a-InGaZnO₄ (cooling rate 3 K/ps), Ga atom (neighbours O at 1.84, 1.85, 1.88 and 1.89 Å; nearest metal Zn at 2.98 Å; 3.36 Å from the defect) at interstitial H (charge +1; as a hydroxyl; nearest metals Zn at 2.3 Å, In at 2.7 Å, In at 2.7 Å, In at 2.8 Å and Zn at 3.0 Å) by HSE06 on r2SCAN geometries (remark: such values missed their lab check; a learned potential made the glass) → quadrupole coupling C_Q of ⁷¹Ga -19.8 MHz, field-gradient asymmetry η 0.47
a-GaZnO (Ga:Zn = 1:1), Ga atom (bonded to 4 O at 1.81 to 1.95 Å), quenched, defect-free, sample ID 2 by HSE06 on r2SCAN geometries (remark: such values missed their lab check; a learned potential made the glass; the sign means little, as η is near 1) → quadrupole coupling C_Q of ⁷¹Ga -16.9 MHz